α-stannous oxide, In_Sn–Y_Sn pair, net charge 0 e / DFT (r2SCAN) (remark: such values missed their lab check, which had only other elements) / initial-state Sn 3d binding-energy shift from the perfect crystal (one atom 5.3 Å from the defect's centre) 0.03 eV